Computed values

compound & symmetry & case & theory & remark & result \\
\hline
rutile GeO$_{2}$ & P4$_{2}$/mnm & vanadium substitutional on Ge, net spin 0 μB at charge +1 and 1 μB at charge 0 & r2SCAN meta-GGA & such barriers missed their lab check, and real ones can be far lower & classical electron capture barrier at charge +1 from the configuration coordinate diagram 0.57 eV; Marcus electron-capture barrier, q = +1 0.62 eV; classical barrier to hole trapping by the defect in charge state 0, from configuration-coordinate curves 0.04 eV; Marcus-theory energy barrier to hole capture, initial charge 0 0.04 eV \\
alpha-Al$_{2}$O$_{3}$ & R$\bar{3}$c & W substitutional on Al, net spin 0 μB at charge -3 and 1 μB at charge -4 & HISS & one charge is never the lowest (negative U); an unsure charge correction; one vibration describes it poorly; a lower state was found; such barriers missed their lab check, and real ones can be far lower & classical electron capture barrier at charge -3 from the configuration coordinate diagram 0.95 eV \\